Simulation summary

crystal, case, method, remark, result
a shorted capacitor of tetragonal (P4mm) PbTiO3 (001) between Pd(001) electrodes, "17 cation planes thick, ending in TiO2, fcc Pd strained to fit the film, abrupt single-domain model, at the interface that the polarization points away from", r2SCAN+rVV10, not checked against measurements, areal density of contacts from the film's O to the electrode's Pd 13.3 per nm²; shortest length of contacts from the film's O to the electrode's Pd 2.08 Å; mean length of contacts from the film's O to the electrode's Pd 2.08 Å; areal density of contacts from the film's Ti to the electrode's Pd 26.6 per nm²; shortest length of contacts from the film's Ti to the electrode's Pd 3.04 Å; mean length of contacts from the film's Ti to the electrode's Pd 3.04 Å
tetragonal (P4mm) KNbO₃(001) sandwiched between short-circuited Pd(001) electrodes, "17 cation planes thick, ending in NbO2, fcc Pd strained to fit the film, abrupt single-domain model, at the interface that the polarization points toward", r2SCAN+rVV10, not checked against measurements, areal density of contacts from the film's O to the electrode's Pd 12.7 per nm²; shortest length of contacts from the film's O to the electrode's Pd 2.19 Å; mean length of contacts from the film's O to the electrode's Pd 2.19 Å; areal density of contacts from the film's Nb to the electrode's Pd 25.4 per nm²; shortest length of contacts from the film's Nb to the electrode's Pd 2.87 Å; mean length of contacts from the film's Nb to the electrode's Pd 2.87 Å